Simulation summary

Sn7SiO16 (space group R-3) / r2SCANh / net magnetic moment μ: 0.00 μB per atom
GaMoN2 (space group P63mc) / DFT-r2SCAN / theoretical energy band gap: 0.00 eV
Ag₂SiTe₃ (space group Cc, #9) / r2SCAN+rVV10 / theoretical density: 6.16 g/cm3 / E_coh: 3.19 eV/atom
Zr₃Hf₂N₄ (space group C2/m, #12) / DFT-r2SCAN / shear modulus: 118 GPa / Young's modulus (Y): 301 GPa